{"compound": "unsaturated Si bond with three Si back-bonds near the SiO₂/Si₀.₇₅Ge₀.₂₅(001) interface, Si₀.₇₅Ge₀.₂₅ being strained to Si", "system": "0.8 Å into the Si0.75Ge0.25 from interface 2, total charge 0, reaction: Si-H + H2O → Si-OH + H2", "method": "HSE06 + transition-state theory with a kT/h prefactor", "remark": "one path at one site in one model; not checked against measurements", "log10 of the zero-point-corrected forward rate per second (at 125 °C)": -1.2, "log10 of the zero-point-corrected forward rate per second (at 400 °C)": 4.8, "log10 of the zero-point-corrected reverse rate per second (at 125 °C)": -4.5, "log10 of the zero-point-corrected reverse rate per second (at 400 °C)": 2.8}
{"compound": "regular Si-O bond near the interface of orthorhombic Hf0.5Zr0.5O2(100) on amorphous SiO2", "system": "0.6 Å into the amorphous SiO2 from interface 1, total charge 0, reaction: Si-O + H2 → Si-H + H-O", "method": "r2SCAN + transition-state theory with a kT/h prefactor", "remark": "one path at one site in one model; may include a change elsewhere in the stack; not checked against measurements", "log10 of the zero-point-corrected forward rate per second (at 125 °C)": -23.7, "log10 of the zero-point-corrected forward rate per second (at 400 °C)": -8.5, "log10 of the zero-point-corrected reverse rate per second (at 125 °C)": 6.7, "log10 of the zero-point-corrected reverse rate per second (at 400 °C)": 9.4}
{"compound": "a C dangling bond (backed by three C, a C on a Si site of the top layer) near the interface of SiO2 on the polar faces of 4H-SiC (model 4)", "system": "0.9 Å into the 4H-SiC from interface 1, the Si face, (0001), of 4H-SiC against SiO2, total charge 0, reaction: C• + HF → C-F + H", "method": "RPBE + transition-state theory with a kT/h prefactor", "remark": "one path at one site in one model; not checked against measurements", "log10 of the zero-point-corrected forward rate per second (at 125 °C)": -15.3, "log10 of the zero-point-corrected forward rate per second (at 400 °C)": -3.6, "log10 of the zero-point-corrected reverse rate per second (at 125 °C)": 4.4, "log10 of the zero-point-corrected reverse rate per second (at 400 °C)": 8.1}
{"compound": "O vacancy close to the Si(001)/Si₄O₅N₂ interface", "system": "0.8 Å into the amorphous Si4O5N2 from interface 1, total charge 0, reaction: among the atoms of Si-Si + H2, a step that breaks H-H and forms Si-H and Si-H", "method": "r2SCAN + transition-state theory with a kT/h prefactor", "remark": "one path at one site in one model; a more direct path may be much lower; not checked against measurements", "log10 of the zero-point-corrected forward rate per second (at 125 °C)": 4.7, "log10 of the zero-point-corrected forward rate per second (at 400 °C)": 8.3, "log10 of the zero-point-corrected reverse rate per second (at 125 °C)": -20.9, "log10 of the zero-point-corrected reverse rate per second (at 400 °C)": -6.8}
{"compound": "O vacancy in the vicinity of the a-InGaZnO₄/a-SiO₂ interface", "system": "5.9 Å into the amorphous SiO2 from interface 2, total charge 0, reaction: Si-Si + H2 → Si-H + H-Si", "method": "HISS + transition-state theory with a kT/h prefactor", "remark": "one path at one site in one model; may include a change elsewhere in the stack; not checked against measurements", "log10 of the zero-point-corrected forward rate per second (at 125 °C)": -21.6, "log10 of the zero-point-corrected forward rate per second (at 400 °C)": -7.3, "log10 of the zero-point-corrected reverse rate per second (at 125 °C)": -14.4, "log10 of the zero-point-corrected reverse rate per second (at 400 °C)": -3.0}
{"compound": "an O vacancy near the interface of amorphous Al2O3 on amorphous In3GaZn2O8", "system": "2.6 Å into the amorphous In3GaZn2O8 from interface 1, total charge +2, reaction: among the atoms of H in the O vacancy + H on a nearby anion, a step that breaks In-H, Zn-H and O-H and forms In-H and O-H", "method": "HSE06 + transition-state theory with a kT/h prefactor", "remark": "one path at one site in one model; a more direct path may be much lower; not checked against measurements", "log10 of the zero-point-corrected forward rate per second (at 125 °C)": -10.5, "log10 of the zero-point-corrected forward rate per second (at 400 °C)": -0.7, "log10 of the zero-point-corrected reverse rate per second (at 125 °C)": -9.4, "log10 of the zero-point-corrected reverse rate per second (at 400 °C)": -0.1}
{"compound": "dangling bond on an N atom bonded to two Si, near Si₃N₄/polar-Al₀.₂₅Ga₀.₇₅N interfaces", "system": "2.7 Å into the amorphous Si3N4 from interface 1, the metal face, (0001), of Al0.25Ga0.75N against Si3N4, total charge 0, reaction: N• + H2 → N-H + H", "method": "HSE06 + transition-state theory with a kT/h prefactor", "remark": "one path at one site in one model; the dangling bond's spin starts on another atom; the released atom ends up bonded, not free; more than one step, with one saddle converged; not checked against measurements", "log10 of the zero-point-corrected forward rate per second (at 125 °C)": 10.5, "log10 of the zero-point-corrected forward rate per second (at 400 °C)": 11.7, "log10 of the zero-point-corrected reverse rate per second (at 125 °C)": -9.8, "log10 of the zero-point-corrected reverse rate per second (at 400 °C)": -0.3}
{"compound": "a Si dangling bond (backed by three O) near the interface of SiO2 on Si(001)", "system": "3.1 Å into the amorphous SiO2 from interface 1, total charge +1, reaction: Si-H + H on an anion → bare Si + H2", "method": "r2SCAN + transition-state theory with a kT/h prefactor", "remark": "one path at one site in one model; the H2 is bound to the site; the same calculation in HSE06 missed its lab check", "log10 of the zero-point-corrected forward rate per second (at 125 °C)": 1.9, "log10 of the zero-point-corrected forward rate per second (at 400 °C)": 6.6, "log10 of the zero-point-corrected reverse rate per second (at 125 °C)": 11.0, "log10 of the zero-point-corrected reverse rate per second (at 400 °C)": 12.0}
{"compound": "threefold-coordinated Si atom with one dangling bond and three N neighbours, near the interface between Si₃N₄ and the polar faces of GaN", "system": "5.1 Å into the amorphous Si3N4 from interface 2, the N face, (000-1), of GaN against Si3N4, total charge +1, reaction: Si-H + H on an anion → bare Si + H2", "method": "HISS + transition-state theory with a kT/h prefactor", "remark": "one path at one site in one model; the H2 is bound to the site; not checked against measurements", "log10 of the zero-point-corrected forward rate per second (at 125 °C)": -13.2, "log10 of the zero-point-corrected forward rate per second (at 400 °C)": -2.3}
{"compound": "threefold-coordinated Si atom (Si_3≡Si•) near the interface of HfO₂/SiO₂ on Si(001)", "system": "0.6 Å into the Si from interface 4, the lower (001) face of Si against SiO2, total charge 0, reaction: Si• + H2 → Si-H + H", "method": "LC-ωPBE + transition-state theory with a kT/h prefactor", "remark": "one path at one site in one model; the released atom ends up bonded, not free; an end point may not be fully relaxed; more than one step, with one saddle converged; the same calculation in HSE06 missed its lab check", "log10 of the zero-point-corrected forward rate per second (at 125 °C)": 1.4, "log10 of the zero-point-corrected forward rate per second (at 400 °C)": 6.4}
{"compound": "N vacancy close to the GaN(11̄00)/SiO₂ interface", "system": "0.5 Å into the GaN from interface 1, total charge +1, reaction: the N vacancy + H2 → 2 H on its cations", "method": "HSE06 + transition-state theory with a kT/h prefactor", "remark": "one path at one site in one model; may include a change elsewhere in the stack; the reactants have a lower arrangement; the start differs between HSE06 and r2SCAN; not checked against measurements", "log10 of the zero-point-corrected forward rate per second (at 125 °C)": 8.7, "log10 of the zero-point-corrected forward rate per second (at 400 °C)": 10.7}
{"compound": "a Si dangling bond (backed by three Si) near the interface of Si2N2O on Si(001)", "system": "1.0 Å into the Si from interface 2, total charge 0, reaction: Si-H + H′2 → Si-H′ + HH′", "method": "RPBE + transition-state theory with a kT/h prefactor", "remark": "one path at one site in one model; the same calculation in HSE06 missed its lab check", "log10 of the zero-point-corrected forward rate per second (at 125 °C)": -8.4, "log10 of the zero-point-corrected forward rate per second (at 400 °C)": 0.5, "log10 of the zero-point-corrected reverse rate per second (at 125 °C)": -8.4, "log10 of the zero-point-corrected reverse rate per second (at 400 °C)": 0.6}